Calculated properties

At the HSE12 level, SrZrSi2O7 (Cmcm) shows a calculated bandgap of 6.9 eV. At the BEEF-vdW level, Cd5STeSe3 (P1) shows a volume of 31 Å3/atom.